First-principles data

orthorhombic Ti₃GeN (space group Cmcm) by PBEsol+DMFT at 600 K → DMFT magnetic-ion character of the band-edge states (lesser of the two edge values, 0 if there is no gap or a broad band defines it) 0.00 %
ZrCrAs2 (space group P-3m1) by r2SCAN+DMFT at 600 K with a fixed double counting → DMFT magnetic-ion character of the band-edge states (lesser of the two edge values, 0 if there is no gap or a broad band defines it) 0.00 %